Calculated properties

Q: What does harmonic transition-state theory on optB88-vdW//rev-vdW-DF2 give for the reaction Mo(CH3C(CH2)(CH3)N)((CH3)3CN)Cl2* → Mo((CH3)3CN)Cl2* + CH3C(CH2)(CH3)N* on Mo(110) (remark: the same calculation in rev-vdW-DF2 missed its lab check on barriers; the barrier may be far too high, as the path may not begin at the reactant's lowest pose; further bonds break past the saddle)?
A: The log10 k_f(200 °C) in s⁻¹ is 6.5, the log10 k_f(300 °C) in s⁻¹ is 7.6 and the log10 k_f(400 °C) in s⁻¹ is 8.4.

Task: estimate the harmonic transition-state theory on optB88-vdW//rev-vdW-DF2 result for CH3CH(CH2)CH3 transfer from Al(CH3CH(CH2)CH3)3F* to RhF5* forming Al(CH3CH(CH2)CH3)2F* and Rh(CH3CH(CH2)CH3)F5* on Al/Rh-terminated RhAl(110) (remark: the same calculation in rev-vdW-DF2 missed its lab check on barriers; a lower path, on which other bonds change too, may exist; only an estimate, as no saddle converged; a reactant or product has no intact minimum).
Answer: log10(k_f/s⁻¹) at 200 °C, per site at unit coverages -11.9, log10(k_f/s⁻¹) at 300 °C, per site at unit coverages -7.8 and log10(k_f/s⁻¹) at 400 °C, per site at unit coverages -5.0

Task: estimate the harmonic transition-state theory on optB88-vdW//rev-vdW-DF2 result for CHCHCH* → C2H2* + CH* over the Si-terminated (011) facet of RhSi (MnP-type structure, b < a < c) (remark: the same calculation in rev-vdW-DF2 missed its lab check on barriers).
Answer: log10 k_f(200 °C) in s⁻¹ -9.3, log10 k_f(300 °C) in s⁻¹ -5.4, log10 k_f(400 °C) in s⁻¹ -2.7 and log10 of the reverse rate coefficient in s⁻¹ per surface site at 300 °C, for unit coverages of the reacting species 5.4

Task: estimate the harmonic transition-state theory on r²SCAN+rVV10//rev-vdW-DF2 result for the reaction SiH2F2* → SiHF2* + H* on Ir(211) (remark: the same calculation in rev-vdW-DF2 missed its lab check on barriers; it probably has a faster way to split; the saddle is mainly another motion than the bond's breaking).
Answer: log10 k_f(200 °C) in s⁻¹ 11.7, log10 k_f(300 °C) in s⁻¹ 11.8, log10 k_f(400 °C) in s⁻¹ 11.9, log10 of the reverse rate coefficient in s⁻¹ per surface site at 300 °C, for unit coverages of the reacting species -6.1 and log₁₀ of the surface reaction probability per collision from the gas phase at 300 °C -0.2

Q: What does harmonic transition-state theory on RPBE//rev-vdW-DF2 give for H atom transfer from adsorbed SiH2 to the Si-terminated C54-TiSi2(111) surface, leaving SiH* (remark: the surface itself rearranges)?
A: The log10 k_f(200 °C) in s⁻¹ is 7.3, the log10 k_f(300 °C) in s⁻¹ is 8.2, the log10 k_f(400 °C) in s⁻¹ is 8.9 and the log10 of the reverse rate coefficient in s⁻¹ per surface site at 300 °C, for unit coverages of the reacting species is 9.0.

Task: estimate the harmonic transition-state theory on r²SCAN+rVV10//rev-vdW-DF2 result for the reaction Zr(CH3)Cp2* → Zr(CH3)(Cp)* + (Cp)* on Si-terminated ZrSi2(021) (axes c < a < b) (remark: the same calculation in rev-vdW-DF2 missed its lab check on barriers; DFT didn't follow the whole path; further bonds break past the saddle).
Answer: log10 k_f(200 °C) in s⁻¹ 5.4, log10 k_f(300 °C) in s⁻¹ 6.9, log10 k_f(400 °C) in s⁻¹ 7.9 and log10 of the reverse rate coefficient in s⁻¹ per surface site at 300 °C, for unit coverages of the reacting species 4.4

Q: What does harmonic transition-state theory on rev-vdW-DF2 give for CH3C(CH)C(CH3)CHO(ads) → CH3C(C)C(CH3)CHO(ads) + H(ads) on the Ru(10-15) surface (remark: this method missed its lab check on barriers)?
A: The log10 k_f(200 °C) in s⁻¹ is 13.0, the log10 k_f(300 °C) in s⁻¹ is 13.1, the log10 k_f(400 °C) in s⁻¹ is 13.1 and the log10 of the reverse rate coefficient in s⁻¹ per surface site at 300 °C, for unit coverages of the reacting species is 5.5.

Task: estimate the harmonic transition-state theory on rev-vdW-DF2 result for the reaction Ru(Me-amd)2(CO)2* → Ru(Me-amd)(CO)2* + Me-amd* on Ru/Si-terminated CsCl-type RuSi(110) (Me-amd: N,N'-dimethylacetamidinate) (remark: this method missed its lab check on barriers; DFT didn't follow the whole path).
Answer: log10 k_f(200 °C) in s⁻¹ 5.0, log10 k_f(300 °C) in s⁻¹ 5.9, log10 k_f(400 °C) in s⁻¹ 6.5, log10 of the reverse rate coefficient in s⁻¹ per surface site at 300 °C, for unit coverages of the reacting species -15.7 and log₁₀ of the surface reaction probability per collision from the gas phase at 300 °C -5.4